Calculated properties

## Ga7AlAs8 (F-43m)
HSE06 results
magnetization M: 0.00 Bohr magnetons per atom

## Ra2Sc2O5 (Pbam)
r²SCAN results
magnetization M: 0.00 Bohr magnetons per atom

## CaTi5O11 (Pnma)
r²SCAN results
magnetization M: 0.00 Bohr magnetons per atom

## Ca2 Ga3 Zn1 (No. 8)
r²SCAN results
magnetization M: 0.00 Bohr magnetons per atom

## As7 Ga8 Sb1 (No. 216)
r2SCAN+rVV10 results
magnetization M: 0.00 Bohr magnetons per atom

## NiSi2 (Fm-3m)
PBEsol results
magnetization M: 0.00 Bohr magnetons per atom

## N2 Se1 Th2 (No. 164)
r²SCAN results
magnetization M: 0.00 Bohr magnetons per atom

## Ta4 Ti1 (No. 166)
r²SCAN results
remark: the magnetic order is undecided
magnetization M: 0.11 Bohr magnetons per atom